Computed values

With LDA, we obtain for ordered Pb4Se1.5S1.5 (C2/m) (remark: doubtful: it includes the strain energy of another functional's geometry) a ΔE_mix vs. R-3m Pb4S3 and R-3m Pb4Se3 of 1.579 meV/atom.